DFT results

## Nb2PtAl3 in #194, (10-10) facet, 9.0 Å thick layer
BEEF-vdW results
density of states within about 0.2 eV of the Fermi level: 0.675 states/eV per atom

## TiNbW2Al12 in #47, neutral W antisite on the Al site (WAl) (site 1 of 6), calculated in a cell of 32 atoms
r²SCAN+SOC results
density of states within about 0.4 eV of the Fermi level: 0.320 states/eV per atom

## Sr2ZnO3 in Pnma, Br substituting for O (site 1 of 3), 1 in 24
r²SCAN+D4 results
substitution energy: 4.43 eV

## In3GaN4 in #121
GFN1-xTB (tight binding) results
elastic constant C44: 43.51 GPa
Poisson's ratio (Hill average): 0.312
Vickers hardness (empirical estimate): 5.312 GPa
longitudinal speed of sound in a polycrystal: 4.600 km/s
transverse speed of sound in a polycrystal: 2.405 km/s
elastic Debye temperature: 317.6 K

## PdTe in #166, neutral H interstitial (H_{i}), in the tellurium-rich limit, using a cell of 28 atoms
optB86b-vdW results
remark: doubtful: it includes the strain energy of another functional's geometry
formation energy: 1.03 eV

## ZnSnO3 in #5
GGA-PBEsol results
electron effective mass: 0.22 m_e

## LaOH in R-3m, (11-20) surface, 6.0 Å film
HSE results
distance between the film's outermost nuclei: 4.148 Å
shortest distance between two atoms: 2.270 Å

## InSbSe4 in #10, S dopant on a Se site (SSe) (next to 2 In, 1 Sb and 1 Se), 1 out of 16
LDA results
density of states within about 0.4 eV of the Fermi level: 0.491 states/eV per atom

## Co2Cu2Al in #166, (10-11) facet, 8.8 Å thick layer
GGA-PBEsol results
remark: doubtful
spin polarisation near the Fermi level: -23.85 %

## ZrMnPt2 in #119, (100) facet, 3.9 Å thick layer
HSE results
magnetic moment: 1.26 μB/atom

## Mg2Sc2Cu in I4/mmm, (110) surface, 9.2 Å film
SCAN+rVV10 results
remark: doubtful: it includes the strain energy of another functional's geometry
surface energy: 1.23 J/m2

## Ti4Ru5Sn in #123, (110) facet, 8.7 Å thick layer
MACE-MPA-0 (machine-learned potential) results
surface energy: 1.99 J/m2

## Al2NP in #160, (11-20) facet, 3.5 Å thick layer
r²SCAN results
surface energy: 0.48 J/m2

## MgLaPd2Ge2 in #164
GGA-PBEsol results
formation energy: -0.81 eV/atom

## Ir4Ga3Al in #123, neutral H interstitial (H_{i}), relative to the pure elements, supercell of 32 atoms
r²SCAN results
formation energy: 1.15 eV

## Ti5Se4 in #87, Ta dopant on a Ti site (TaTi) (12-fold site), 1 out of 15
r²SCAN results
lattice constant a: 9.702 Å
lattice constant c: 3.486 Å
mean distance from the doped site to its 12 nearest neighbours: 2.803 Å
change in volume per atom: 0.166 %

## InB3N4 in #156, neutral missing N atom (VN) (site 1 of 4), relative to the pure elements, supercell of 32 atoms
LDA results
remark: doubtful: it includes the strain energy of another functional's geometry
formation energy: -1.24 eV

## Mg2Cd3Se3Te2 in R3m
HSE results
computed band gap: 1.24 eV

## GaAl2As2Sb in #44
HSE results
computed widest gap near the Fermi level: 1.775 eV
computed gap between filled and empty levels: 1.775 eV

## YNi4As2 in P42/mnm, neutral As vacancy, 28-atom cell
r²SCAN+rVV10 results
density of states within about 0.4 eV of the Fermi level: 0.791 states/eV per atom

## cubic Ti2C, S dopant on a C site (SC), 6.25% S doping
GGA-PBEsol results
density of states within about 0.4 eV of the Fermi level: 0.589 states/eV per atom

## W3Ag in #71
EAM (force field) results
remark: doubtful: it relaxed to a cell whose proportions differ from the given one's by over 8%
shear modulus (Hill average): 112.8 GPa
Young's modulus (Hill average): 297.5 GPa
Poisson's ratio (Hill average): 0.319
longitudinal speed of sound in a polycrystal: 5.074 km/s
transverse speed of sound in a polycrystal: 2.616 km/s
elastic Debye temperature: 341.8 K

## LaRu2GeP in #107, neutral missing Ru atom (VRu), relative to the pure elements, supercell of 25 atoms
HSE results
remark: doubtful: it includes the strain energy of another functional's geometry
formation energy: 2.24 eV

## Cu4Zn2SnGeSe8 in #38
HSE results
remark: doubtful: it includes the strain energy of another functional's geometry
energy of mixing from Cu2ZnSnSe4 and Cu2ZnGeSe4 in the I-42m structure: 3.885 meV/atom